Within r2SCAN meta-GGA, MoPd2 (Immm) (on the lattice of TiPd2) is found to have a density of states within about 0.2 eV of the Fermi energy of 0.702 states/eV per atom, a mean Fermi speed of 3.695 10⁵ m/s, an orientationally averaged unscreened plasma frequency of 4.550 eV and a product of resistivity and electron mean free path, averaged over directions of 11.08 10⁻¹⁶ Ω m².